{"formula": "monoclinic CaAg2PbCl8", "sg": "#10", "xc": "r2SCAN+rVV10", "enthalpy of formation [eV atom⁻¹]": -1.3}